ScAlTa<sub>2</sub>O<sub>8</sub>(010) (space group Cmmm) (film thickness 10.1 Å) was studied in DFT-HSE06, where its surface energy equals 0.5 J/m2.
Within MACE-MPA-0 (machine-learned potential), HfGe<sub>2</sub>(110) (space group Cmcm) (film thickness 11.0 Å) is found to have a surface energy of 1.6 J/m2.
Within r2SCAN+rVV10, the (10-10) surface of Ca3NiIn3Ge2 (space group P-62m) (12.6 Å film) is found to have a surface energy of 1.1 J/m2.
Within DFT-PBEsol, Sc<sub>5</sub>Ru<sub>4</sub>Au(110) (space group P4/mmm) (film thickness 6.8 Å) is found to have a surface energy of 2.0 J/m2.
Within LAK, Pb<sub>2</sub>HgS<sub>3</sub>(100) (space group C2/m) (film thickness 12.0 Å) (remark: doubtful: it includes the strain energy of another functional's geometry) is found to have a surface energy of 0.3 J/m2.
Within PET-OMat-S (machine-learned potential), OsBiSe(100) (space group P2<sub>1</sub>/c) (film thickness 12.0 Å) is found to have a surface energy of 0.9 J/m2.
Within DFT-r2SCAN, La<sub>2</sub>Ru<sub>2</sub>Ga<sub>2</sub>C(100) (space group C2/m) (film thickness 12.9 Å) is found to have a surface energy of 1.7 J/m2.
The (001) surface of Pt2Ni5Ga2 (space group C2/m) (11.0 Å film) was studied in HSE12s (remark: doubtful: it includes the strain energy of another functional's geometry), where its surface energy equals 1.7 J/m2.